initially clean monoclinic HfO2(-111) with 1.5 HBr per nm² adsorbed, removal of one surface atom as H2O(g), surface unit cell of 1.31 nm² | RPBE//r2SCAN+rVV10 (remark: not checked against measurements; an upper bound) | energy required for removal at the least strongly held site found, any ligands being taken from the surface 1.83 eV